Computed values

compound & symmetry & method & mean atomic volume [Å3/atom] \\
\hline
InSnF$_3$ & R3m, no. 160 & r²SCAN & 24 \\
NaN$_3$ & P4/mbm, no. 127 & r²SCAN & 13 \\
MgBeTe$_2$ & I$\bar{4}$2d, no. 122 & r2SCAN+rVV10 & 27 \\
CeOsPN & P4/nmm & r²SCAN & 16 \\